DFT results

crystal; space group; system; method; remark; result
LaRhNiSi2; P4/nmm; (100) surface, 8.2 Å film; r2SCAN; -; density of states within about 0.2 eV of the Fermi level 0.649 states/eV per atom
Ir5Rh4; I4/mmm, tetragonal; (100) facet, 12.1 Å film; r2SCAN+SOC; -; density of states within about 0.2 eV of the Fermi level 1.199 states/eV per atom
Y3Au2Zn; -; (110)-oriented film, about 13 Å thick, with Li for the outermost Au; PBEsol; -; density of states within about 0.2 eV of the Fermi level 0.976 states/eV per atom
LaFe2Si; R-3m, rhombohedral; (11-20) facet, 8.1 Å film; r2SCAN; -; "density of states within about 0.2 eV of the Fermi level 0.765 states/eV per atom; spin polarisation near the Fermi level -29.32 %; largest spin moment on one atom 2.692 μB"
LaAlGe2; -; (001)-oriented film, about 7 Å thick (on the ordered crystal's own axes); rMS-RPBEl; -; density of states within about 0.2 eV of the Fermi level 0.337 states/eV per atom
Sn2HgBi2; P4/mbm, tetragonal; (100) facet, 12.9 Å film; HISS+SOC; -; density of states within about 0.2 eV of the Fermi level 0.264 states/eV per atom
MgIr2O6; P42/mnm; (001) surface, 4.6 Å film; LDA; -; density of states within about 0.2 eV of the Fermi level 1.273 states/eV per atom
GaAl2PAs2; Immm, orthorhombic; (100) facet, 5.4 Å film; PBEsol; -; density of states within about 0.2 eV of the Fermi level 0.481 states/eV per atom
Zr4NiGa; P4/mcc, tetragonal; (101) facet, 4.1 Å film; PBEsol; -; density of states within about 0.2 eV of the Fermi level 1.196 states/eV per atom
Cu8Al; -; (100)-oriented film, about 8 Å thick ({110} on the underlying cubic axes), with Ni for the outermost Cu; HSE06; doubtful; density of states within about 0.2 eV of the Fermi level 0.337 states/eV per atom
Mg6MnGa2; -; (10-10)-oriented film, about 14 Å thick (on the ordered crystal's own axes), with In for the outermost Ga; r2SCAN; -; "density of states within about 0.2 eV of the Fermi level 0.510 states/eV per atom; spin polarisation near the Fermi level -24.99 %; largest spin moment on one atom 3.891 μB"
Co2AlSi; P4/mmm; (110) surface, 7.6 Å film; LDA; -; density of states within about 0.2 eV of the Fermi level 0.877 states/eV per atom
Ti2V4W3; P-3m1; (11-20) surface, 8.7 Å film; r2SCAN; -; density of states within about 0.2 eV of the Fermi level 1.385 states/eV per atom
Sc3Zn4Al2; C2/m, monoclinic; -; BLYP; -; density of states within about 0.2 eV of the Fermi level 0.685 states/eV per atom
CuZn3Ga; Cmcm; (010) surface, 23.0 Å film; PBEsol; -; density of states within about 0.2 eV of the Fermi level 0.271 states/eV per atom
SrZn2GeSi; I4mm, tetragonal; (100) facet, 8.7 Å film; r2SCAN; doubtful; density of states within about 0.2 eV of the Fermi level 0.304 states/eV per atom
L12 Mn3Sb; -; (111) facet, 8.7 Å film; PBEsol; -; "density of states within about 0.2 eV of the Fermi level 1.045 states/eV per atom; spin polarisation near the Fermi level -13.99 %; largest spin moment on one atom 2.495 μB"
Rh2Pt; I4/mmm, tetragonal; (100) facet, 5.4 Å film; PBEsol; doubtful; density of states within about 0.2 eV of the Fermi level 2.099 states/eV per atom
YZrGe; -; (100)-oriented film, about 8 Å thick (on the ordered crystal's own axes), with La for the outermost Y; HSE06; -; density of states within about 0.2 eV of the Fermi level 0.709 states/eV per atom
RuNi4; I4/m; (110) surface, 4.0 Å film; HSE06; -; density of states within about 0.2 eV of the Fermi level 0.711 states/eV per atom
La2CoSi; R3m, rhombohedral; (11-20) facet, 10.1 Å film; LDA; -; density of states within about 0.2 eV of the Fermi level 0.912 states/eV per atom
Hf2Ti2N3; C2/m, monoclinic; (001) facet, 15.2 Å film; PBEsol; -; density of states within about 0.2 eV of the Fermi level 0.575 states/eV per atom
PtCu3; P63/mmc; (0001) surface, 10.6 Å film; BLYP; doubtful; density of states within about 0.2 eV of the Fermi level 0.398 states/eV per atom
V3Mo; -; (100)-oriented film, about 9 Å thick ({100} on the underlying cubic axes); PBEsol; -; density of states within about 0.2 eV of the Fermi level 1.466 states/eV per atom
Zr4PtCu; P4/mmm, tetragonal; -; optB88-vdW; -; density of states within about 0.2 eV of the Fermi level 0.651 states/eV per atom
Nb2Cu3Al; P6_3/mmc, hexagonal; (10-10) facet, 4.3 Å film; PBEsol; doubtful; density of states within about 0.2 eV of the Fermi level 0.763 states/eV per atom
SrIrRh2Ga4; R-3m, rhombohedral; -; r2SCAN; -; density of states within about 0.2 eV of the Fermi level 0.397 states/eV per atom
Ta5Ru; Cmmm, orthorhombic; -; PBEsol; -; density of states within about 0.2 eV of the Fermi level 0.779 states/eV per atom
Y5Bi4S; I4/m; (110) surface, 13.6 Å film; HSEsol; doubtful; density of states within about 0.2 eV of the Fermi level 0.228 states/eV per atom
SrCrNiP2; I-4m2; (100) surface, 7.6 Å film; PBEsol; doubtful; density of states within about 0.2 eV of the Fermi level 0.749 states/eV per atom
La2Pd3Zn6; P-62m, hexagonal; (10-10) facet, 19.8 Å film; r2SCAN+SOC; -; density of states within about 0.2 eV of the Fermi level 0.481 states/eV per atom
Ta6CrRu; I4/mmm; (100) surface, 8.9 Å film; r2SCAN; -; density of states within about 0.2 eV of the Fermi level 0.924 states/eV per atom